Simulation summary

ThSnI6 (P-31c) by r²SCAN+rVV10 and r²SCAN → averaged LO-phonon energy ELO 17 meV
Li6Si2O7 (P-421m) by r²SCAN (remark: signs depend on the cell's orientation) → electrooptic constant r41 -0.10 pm/V, electrooptic constant r63 -0.07 pm/V
HgAsP (R3m) by r²SCAN+rVV10 → average self-force constant of Hg 11 N/m, average self-force constant of As 167 N/m, average self-force constant of P 164 N/m
RbMnO4 (Pnma), conduction electrons by r²SCAN + spin-orbit coupling (remark: The electrons are so heavy that they may hop rather than move in bands, which the calculation assumes) → maximum PF/τ at room temperature 9.3 ×10¹⁰ W/(m K² s), maximum PF/τ at 600 K 11 ×10¹⁰ W/(m K² s), maximum PF/τ at 900 K 10 ×10¹⁰ W/(m K² s)